Computed values

With r2SCANh, we obtain for Cu16AlB15OSe31 (space group P1) a theoretical bandgap energy of 2.33 eV. With r2SCAN meta-GGA, we obtain for Tl2OsO5 (space group Pnma, #62) a cell volume per atom of 17.2 A^3/atom. With r2SCAN meta-GGA, we obtain for CsTa6W3Si18N36 (space group P-6m2, #187) a mass density of 5.29 g cm⁻³, an energy above the convex hull of competing phases of 50 meV per atom, an atomisation energy per atom of 6.29 eV/atom and a DOS at E_F of 0.11 per eV per atom. With r2SCAN meta-GGA, we obtain for Ti4VC4N (space group I4/m, #87) a mass density of 5.17 g cm⁻³, an energy above the convex hull of competing phases of 52 meV per atom, an atomisation energy per atom of 6.94 eV/atom and a DOS at E_F of 0.32 per eV per atom. With r2SCAN meta-GGA, we obtain for the (01-18) surface of Ni3Ga4 (space group R-3m) (no spin) a work function φ of 4.80 eV. With r2SCAN meta-GGA, we obtain for Hf2GeB2 (space group P6_3/mmc, #194) a cell volume per atom of 13.4 A^3/atom. With r2SCAN+rVV10, we obtain for Li2SrCdAs2 (space group P3m1, #156) a magnetization M of 0.00 μB/atom. With r2SCAN meta-GGA, we obtain for TaNiB2 (space group Pnma, #62) a B_0 of 302 GPa. Calculations on Ba3InSb3 (space group Cmce, #64) with r2SCAN+rVV10 yield an E_f of -1.12 eV/atom. With r2SCAN meta-GGA, we obtain for Ra6Pt2Se (space group C2/m, #12) an E_f of -0.87 eV/atom. Calculations on IrPtB2 (space group Pmma, #51) with r2SCAN meta-GGA yield a magnetization M of 0.00 μB/atom. Calculations on Mg3Zn5Pt4O16 (space group Cm, #8) (start: r²SCAN) with G₀W₀@r2SCAN yield a smallest vertical quasi-particle gap at the G₀W₀ level with an r²SCAN reference of 3.19 eV and a difference between the direct and fundamental band gaps (G0W0 from r2SCAN) of 0.13 eV. With r2SCAN meta-GGA, we obtain for KHf4Nb8C8Se8 (space group P3m1, #156) a cell volume per atom of 18.6 A^3/atom. With r2SCAN meta-GGA, we obtain for Rh3As2Se4 (space group Pbca, #61) a cell volume per atom of 18.0 A^3/atom. Calculations on Na3Li2Cu5O6F2 (space group P2_1/m, #11) with r2SCAN meta-GGA yield a cell volume per atom of 11.2 A^3/atom. Calculations on perovskite DyGaO3 with r2SCAN meta-GGA yield a mass density of 8.48 g cm⁻³ and an energy above the convex hull of competing phases of 25 meV per atom. Calculations on KNbTe2 (space group P6_3/mmc, #194) with r2SCAN+rVV10 yield a cell volume per atom of 27.9 A^3/atom. With r2SCAN meta-GGA, we obtain for a (331) slab of MgAuAl (space group F-43m, #216) a γ_surf of 1.03 J m⁻². Calculations on La2Te3O12 (space group P-3m1, #164) with r2SCAN meta-GGA yield a cell volume per atom of 16.9 A^3/atom. With r2SCAN meta-GGA, we obtain for a (130) slab of BaCuSi (space group C2/m, #12) a γ_surf of 0.72 J m⁻². With r2SCAN meta-GGA, we obtain for CuSc7Zr8N16 (space group P-3m1, #164) a cell volume per atom of 12.0 A^3/atom. Calculations on a neutral O vacancy in Na2Ru2O7 (space group Ima2) with r2SCAN meta-GGA yield a vacancy-induced change in total magnetic moment of 0.86 μ_B. Calculations on a (103) slab of BaPd4AlSi2 (space group P4/mmm, #123) with r2SCAN meta-GGA yield a work function φ of 3.35 eV. With r2SCAN meta-GGA, we obtain for a (0001) slab of La3CuSiTe7 (space group P6_3, #173) (remark: may be polar) a γ_surf of 0.48 J m⁻². Calculations on the (110) surface of Ni4OF6 (space group P4/mbm) (slab: large) with the study of adsorption in HSE06+D4 (starting from r2SCAN's structures) yield a CO adsorption energy (HSE06+D4) of -0.77 eV. Calculations on Hg5Cd5Te2S8 (space group P-4) with r2SCAN+rVV10 yield a cell volume per atom of 26.9 A^3/atom. With HSEsol, we obtain for Tl2Ag7Zn16Al7Te32 (space group Cm, #8) a theoretical electronic band gap E_g with SOC included of 1.44 eV and a mass density of 5.74 g cm⁻³. With rev-vdW-DF2, we obtain for SmBr2F (space group R3m) (remark: 4f moments left out) a magnetization M of 0.00 μB/atom. Calculations on Mg3Al4As6S8Cl2 (space group P-3m1) with r2SCAN+rVV10 yield a magnetization M of 0.00 μB/atom. With revTPSS, we obtain for ScTi6TaN8 (space group Fm-3m, #225) an E_f of -1.77 eV/atom. With r2SCAN meta-GGA, we obtain for LiAgSc2O4 (space group P-3m1, #164) a cell volume per atom of 11.9 A^3/atom. Calculations on K2AlAsS (space group Pbam) with HSE06+D3 yield an E_f of -1.03 eV/atom.